Calculated properties

Compound; Space group; System; Method; Result
AgTi2; I4/mmm; (101)-oriented surface, 11.4 Å thick film; PBE; DOS near EF (about ±0.2 eV) 1.106 states/eV per atom
L21 AlMnNi2; -; (110)-oriented surface, 4.0 Å thick film; PBEsol; "DOS near EF (about ±0.2 eV) 0.689 states/eV per atom; spin polarisation near the Fermi level -8.90 %; maximum local spin moment 3.638 μB"